Li₄Cu₃Ni₃Te₂O₁₆ [Cm], (110) face
functional: r2SCAN
E_surf: 0.78 J m⁻²

Ag2PbHgTe3S [Cm], (110) surface
functional: r2SCAN+rVV10
E_surf: 0.32 J m⁻²

La₃AgN [Cmcm], (011) face
functional: r2SCAN
E_surf: 0.77 J m⁻²

Sc₅Rh₂Ga₄ [Pbam], (100) face
functional: r2SCAN
E_surf: 1.50 J m⁻²